1. Li3Al2 (space group R-3m): optB86b-vdW density 1.55 g/cm³, energy above competing phases -8 meV/atom, states at Fermi level 0.20 per eV per atom
2. Sr$_{3}$SbBO$_{3}$ (space group P6$_{3}$/mmc, no. 194): r²SCAN+rVV10 density 4.41 g/cm³, energy above competing phases -52 meV/atom, cohesive energy 5.55 eV/atom
3. La3GaSe6 (space group Cmc21): r²SCAN+rVV10 density 5.45 g/cm³, energy above competing phases 19 meV/atom, cohesive energy 5.11 eV/atom
4. CuMg2AlSe4 (space group I-42m): r2SCAN density 3.95 g/cm³, energy above competing phases 18 meV/atom, cohesive energy 3.72 eV/atom
5. tetragonal NdFe2Ge2 (space group I4/mmm, #139): r2SCAN density 7.59 g/cm³, energy above competing phases 6 meV/atom, states at Fermi level 0.42 per eV per atom
6. MnCu$_{4}$Te$_{4}$ (space group I$\bar{4}$2m, no. 121): r²SCAN+U density 6.41 g/cm³, energy above competing phases 39 meV/atom, states at Fermi level 0.45 per eV per atom
7. La$_{2}$CaSe$_{4}$ (space group I$\bar{4}$2d, no. 122): r²SCAN+rVV10 density 5.75 g/cm³, energy above competing phases 6 meV/atom, cohesive energy 5.41 eV/atom
8. AlCo$_{4}$Fe (space group P3m1, no. 156): r2SCAN density 7.78 g/cm³, energy above competing phases 34 meV/atom, cohesive energy 4.74 eV/atom, states at Fermi level 0.63 per eV per atom
9. Sn$_{2}$Zn$_{2}$Sb$_{3}$As (space group C2, no. 5): r²SCAN+rVV10 density 5.69 g/cm³, energy above competing phases 11 meV/atom, cohesive energy 2.81 eV/atom
10. Rh$_{12}$Ba$_{2}$Sb$_{7}$ (space group P$\bar{6}$, no. 174): r2SCAN density 9.82 g/cm³, energy above competing phases 27 meV/atom, cohesive energy 4.69 eV/atom, states at Fermi level 0.72 per eV per atom
11. CdSr$_{3}$O$_{4}$ (space group Pm$\bar{3}$m, no. 221): r2SCAN density 5.66 g/cm³, energy above competing phases 38 meV/atom
12. Nb3AsTe3 (space group P63/m): r²SCAN+rVV10 density 7.27 g/cm³, energy above competing phases -11 meV/atom, cohesive energy 5.05 eV/atom, states at Fermi level 0.33 per eV per atom
13. SrAl$_{2}$O$_{7}$B$_{2}$ (space group R$\bar{3}$c, no. 167): r2SCAN density 2.73 g/cm³, energy above competing phases 22 meV/atom, cohesive energy 6.50 eV/atom
14. monoclinic perovskite ScBiO$_{3}$: r²SCAN+rVV10 density 7.40 g/cm³, energy above competing phases 19 meV/atom, cohesive energy 5.67 eV/atom
15. AlPt$_{2}$Y (space group Fm$\bar{3}$m, no. 225): r2SCAN density 11.74 g/cm³, cohesive energy 5.80 eV/atom, states at Fermi level 0.435 per eV per atom
16. MoLiRbO$_{4}$ (space group Cc, no. 9): r²SCAN+rVV10 density 3.35 g/cm³, energy above competing phases -2 meV/atom, cohesive energy 5.15 eV/atom
17. orthorhombic PbMg2GeN4 (space group Pmn2_1, #31): r2SCAN density 6.00 g/cm³, energy above competing phases 191 meV/atom, cohesive energy 4.03 eV/atom
18. Al$_{9}$Fe$_{3}$Ca (space group C2/m, no. 12): r2SCAN density 3.77 g/cm³, energy above competing phases 1 meV/atom, cohesive energy 3.99 eV/atom, states at Fermi level 0.34 per eV per atom
19. Bi$_{2}$Se$_{3}$ (space group C2/m, no. 12): r²SCAN+rVV10 density 7.53 g/cm³, energy above competing phases 62 meV/atom, cohesive energy 3.00 eV/atom [lab value: Bi2Se3 (R-3m): density 7.51 g/cm³ (298 K), cohesive energy 2.62 eV per atom (heats of formation)]
20. TiLaN$_{2}$ (space group P4/nmm, no. 129): r2SCAN density 6.21 g/cm³, energy above competing phases 56 meV/atom, cohesive energy 6.23 eV/atom, states at Fermi level 0.33 per eV per atom
21. monoclinic CdMoO2(PO4) (space group P2_1/c, #14): r²SCAN+rVV10 density 4.94 g/cm³, energy above competing phases -5 meV/atom, cohesive energy 5.27 eV/atom
22. BiSnIn (space group I4$_{1}$md, no. 109): r²SCAN+rVV10 density 6.59 g/cm³, energy above competing phases 66 meV/atom, cohesive energy 2.85 eV/atom, states at Fermi level 0.13 per eV per atom
23. tetragonal SrTiO3 (space group I4/mcm): r²SCAN+U density 5.10 g/cm³, energy above competing phases -47 meV/atom [lab value: SrTiO3 (cubic, Pm-3m): density 5.1 g/cm³ (298 K)]
24. Ru$_{2}$Bi$_{2}$O$_{7}$ pyrochlore: r2SCAN density 8.82 g/cm³, energy above competing phases 8 meV/atom, cohesive energy 4.59 eV/atom, states at Fermi level 0.24 per eV per atom